In6NP4As (R3), -2% biaxial strain in the (0001) plane / PBEsol (remark: without LO-TO splitting) / highest zone-center phonon frequency: 476 cm-1
BaY2S3 (P-3m1) / LDA / density of states within about 0.2 eV of the Fermi level: 0.364 states/eV per atom
HfTiS4 (Pmn21) / PBEsol / volume: 21.2 Å³/atom
YTeH (P-6m2), -3.6% uniaxial strain along [0001] / PBEsol+SOC / theoretical band gap: 1.01 eV
ordered Mg0.25Cd0.5Hg0.25S (Pm) / DD-RSH-CAM / theoretical smallest direct gap: 2.683 eV
Cu3Sn (P63/mmc), +1.5% isotropic strain within the (11-20) plane / PET-MAD-S 1.6 (machine-learned potential) (remark: without LO-TO splitting) / highest zone-center phonon frequency: 205 cm-1
ordered Sn0.625Si0.375 (P-43m) / evGW@r2SCAN / theoretical smallest direct gap: 0.362 eV
ordered Ga0.5Al0.5N (R-3m), ε = +2.4% along [11-20], all other strain components zero / HSE06 / theoretical smallest direct gap: 3.960 eV